Calculated properties

orthorhombic La8In2Ga [#71] by r²SCAN -> In 5p orbital occupancy per atom 2.1, centre of gravity of the occupied In 5p states with respect to the Fermi energy -1.42 eV, Ga 4s orbital occupancy per atom 1.2, centre of gravity of the occupied Ga 4s states with respect to the Fermi energy -5.90 eV, Ga 4p orbital occupancy per atom 2.1, centre of gravity of the occupied Ga 4p states with respect to the Fermi energy -1.43 eV
orthorhombic URhGe2 [#71] by r²SCAN -> Ge 4s orbital occupancy per atom 1.3, centre of gravity of the occupied Ge 4s states with respect to the Fermi energy -8.87 eV, Ge 4p orbital occupancy per atom 2.6, centre of gravity of the occupied Ge 4p states with respect to the Fermi energy -3.19 eV
monoclinic Na2AcNpO6 [#14] by r²SCAN -> Np 5f orbital occupancy per atom 3.5, centre of gravity of the occupied Np 5f states with respect to the top of the valence band -1.88 eV, O 2p orbital occupancy per atom 4.6, centre of gravity of the occupied O 2p states with respect to the top of the valence band -1.78 eV
tetragonal Sr2TeF2 [#139] by r²SCAN -> Te 5s orbital occupancy per atom 1.9, centre of gravity of the occupied Te 5s states with respect to the top of the valence band -9.89 eV, Te 5p orbital occupancy per atom 5.4, centre of gravity of the occupied Te 5p states with respect to the top of the valence band -1.47 eV, F 2p orbital occupancy per atom 5.8, centre of gravity of the occupied F 2p states with respect to the top of the valence band -5.84 eV